Q: What does PBEsol give for perovskite SrTiO3 with 1 La for Sr and 1 Li for Sr in 8 formula units (lowest arrangement found, stress-free, space group Amm2, pseudocubic axes a ≤ b ≤ c) (remark: not checked against measurements; the cell is polar, so this may be a frozen ferroelectric's response; omits the quantum motion that keeps real SrTiO3 non-polar; includes local shifts around the defects)?
A: The ionic polarization from formal charges is 23.8 μC/cm².